First-principles data

At the HSE06 level, the Σ5 (430)/(100)[001] asymmetric tilt grain boundary in diamond-cubic Ge (remark: from thin grains and few k-points, so it can be tenths of an eV off) shows a calculated band-gap energy of 1.03 eV, a highest occupied level relative to the bulk valence band maximum of -0.14 eV and a lowest unoccupied state relative to the bulk CB minimum of 0.19 eV.
According to PBEsol + defect scattering theory, the point defect B_{i} in titanium disilicide (TiSi2) (space group Cmcm) (remark: not checked against measurements) has an isotropic average of the dilute-limit defect resistivity per at.% of 11.5 μΩ cm per at.%.